Task: estimate the DFT-r2SCAN result for the bcc Ta(110) / Si-terminated fluorite CoSi2(111) junction (lower crystal first, 8:5 ratio of surface cells, max. strain 0.8%, 25° between close-packed directions of adjacent crystals) (remark: an idealized interface).
Answer: bottom Ta net Bader charge per unit interface area 4.4 e/nm² and Bader net charge per unit area, upper CoSi2 -4.4 e/nm²